[GGA-PBE] TaTiC2 (P4/mmm): density = 9.789 g/cm³, mean distance to the nearest neighbour = 2.200 Å, lattice constant a = 3.122 Å, lattice constant c = 4.399 Å, mean distance from the Ti site to its 6 nearest neighbours = 2.205 Å